Computed values

Compound & Space group & System & Functional & Result \\
\hline
hexagonal Sc$_{6}$Zr$_{2}$Ag & P-62m, hexagonal & - & WC & density of states within about 0.2 eV of the Fermi level 1.226 states/eV per atom \\
monoclinic FeCoP$_{4}$ & P2/m, monoclinic & B substitutional on P (next to 2 Co, 1 Fe and 1 P), 1 in 16 & r²SCAN & lattice constant a 4.900 Å; lattice constant b 2.717 Å; lattice constant c 5.590 Å; mean distance from the doped site to its 4 nearest neighbours 2.182 Å; change in volume per atom -3.219 % \\
MgLaCu2Al & I-4m2 & (100) surface, 4.1 Å film & TM & theoretical band gap 0.00 eV \\
CoNi$_{2}$Al$_{2}$ & - & (001) film, about 7 Å thick (on the ordered crystal's own axes) & HSE12s & work function 4.67 eV \\
TiPd2 & I4/mmm & Li substituting for Pd, 1 in 18 & rVV10 & density of states within about 0.4 eV of the Fermi level 0.647 states/eV per atom \\
Sr2Rh5Zn5 & Pmmm & neutral Zn vacancy (next to 4 Rh and 4 Zn), 24-atom cell & PBEsol & density of states within about 0.4 eV of the Fermi level 0.722 states/eV per atom \\
(110)-oriented tetragonal HfZrGa$_{2}$ surface & I4$_{1}$md, tetragonal & 5.4 Å film & PBEsol & work function 4.78 eV \\
tetragonal Nb$_{2}$MoGa$_{2}$ & P4/mbm, tetragonal & neutral Nb antisite on the Ga site, 30-atom cell & HSE06 & density of states within about 0.4 eV of the Fermi level 0.363 states/eV per atom \\